We ran SCAN on an ultrathin sheet of ReVS3Te (Pmn2_1, #31) (1 layer thick) (remark: doubtful) and found that its valence band maximum below the vacuum level is 4.8 eV.
We ran GGA-PBE on the (100) surface of YNbO4 (P21) (15.6 Å film) and found that its valence band maximum below the vacuum level is 6.8 eV.
We ran HSE on the (0001) face of K3P (P6_3/mmc, #194) (15.2 Å slab) and found that its valence band maximum below the vacuum level is 2.4 eV.
We ran LDA on an ultrathin sheet of InSe (R3m, #160) (number of layers: 2) and found that its valence band maximum below the vacuum level is 5.9 eV.